Calculated properties

TlSmSnBr6 (P312, trigonal)
functional: r2SCAN+rVV10 shifted to the HSE06 gap
zero-frequency electronic refractive index: 2.05
electronic dielectric constant: 4.21
n(589 nm): 2.15
Δn (long-wavelength limit): 0.055
birefringence at 589 nm: 0.069
Abbe value: 14

Sr3In8Ge3 (Immm, orthorhombic)
functional: r²SCAN
volume: 26.9 Å³ per atom

La2NiCu (Amm2, orthorhombic)
functional: r²SCAN
small-sphere absorption in water over the 400–700 nm range: 19 μm²/μm³
small-sphere absorption in water over the 700–1350 nm range: 5.5 μm²/μm³

InGaCrF6 (C2, monoclinic)
functional: r2SCAN+U
bulk elastic modulus: 33 GPa